crystal; theory; result
AgAlS2(101)/HfGeTe4(010) heterojunction; r2SCAN+rVV10 with HSE06 band edges; "valence offset (film less substrate) -1.35 eV; conduction offset (film less substrate) 1.19 eV"
Cr(110)–BaO-terminated BaZrO3(001) (cubic perovskite type) interface; r2SCAN+rVV10; spacing 2.54 Å